{"formula": "Ba3TaSn2O9", "sg": "P4/mmm", "xc": "PBE", "V/N [Å³ per atom]": 15}
{"formula": "PbFCl-type calcium hydride bromide", "case": "(001) biaxial strain, ε = +2%", "xc": "SevenNet-l3i5+D3(BJ) (machine-learned potential)", "lowest zone-center optical phonon frequency (negative if imaginary) [1/cm]": 84.23}